Computed values

Formula, System, Method, Remark, Result
gaseous SnCl2(NiPr2), name: dichloro(diisopropylamido)tin, ωB97M-V//ωB97X-D3(BJ), not checked against measurements, adiabatic IE to a weakly bound cationic complex of fragments 5.62 eV
gaseous BMeBr, name: bromo(methyl)boron, r2SCAN-D4//ωB97X-D3(BJ), -, adiabatic IP 6.73 eV
gaseous Ta(NtBu), name: (tert-butylimido)tantalum, ωB97M-V//ωB97X-D3(BJ), not checked against measurements; a ground state's spin is unsure; spin-contaminated, adiabatic IP 6.89 eV
gaseous CuCl(NH2), name: amidochlorocopper, B2GP-PLYP-D3(BJ)//ωB97X-D3(BJ), not checked against measurements; the double hybrid and the other functionals disagree, AIE (cation rearranges) 8.35 eV; electron affinity at the fixed neutral geometry 3.49 eV; electron affinity E(optimized neutral) − E(optimized anion) 3.58 eV
gaseous SFBr, name: bromofluorosulfur, B2GP-PLYP-D3(BJ)//ωB97X-D3(BJ), -, adiabatic IP 9.42 eV
gaseous NH2, name: amino radical, PBE0-D3(BJ)//ωB97X-D3(BJ), -, adiabatic IP 11.09 eV
gaseous BCl2(NSi2H6), name: dichloro(disilylamino)borane, CCSD(T)//ωB97X-D3(BJ), not checked against measurements, adiabatic IP 9.82 eV
gaseous CoI(CO), name: carbonyliodocobalt, r2SCAN-D4//ωB97X-D3(BJ), not checked against measurements; a ground state's spin is unsure, adiabatic IP 8.62 eV
gaseous AlH2(NHtBu), name: (tert-butylamido)dihydridoaluminium, CCSD(T)//ωB97X-D3(BJ), not checked against measurements, adiabatic IP 8.45 eV
gaseous VO(OH)3, name: trihydroxooxovanadium, B2GP-PLYP-D3(BJ)//ωB97X-D3(BJ), not checked against measurements, adiabatic IP 11.13 eV; electron affinity at the fixed neutral geometry -0.08 eV; electron affinity E(optimized neutral) − E(optimized anion) 1.04 eV; negative-ion vertical detachment energy 1.90 eV
gaseous SiCl3I, name: trichloroiodosilane, r2SCAN-D4//ωB97X-D3(BJ), -, adiabatic IP 9.65 eV
gaseous ReO2, name: rhenium dioxide, r2SCAN-D4//ωB97X-D3(BJ), not checked against measurements; a ground state's spin is unsure, adiabatic IP 9.18 eV